Simulation summary

[WC] GaLuB2O6 (space group R-3) (remark: doubtful: it includes the strain energy of another functional's geometry): mixing energy relative to LuBO3 and GaBO3 in the R-3c structure = -2.434 meV per atom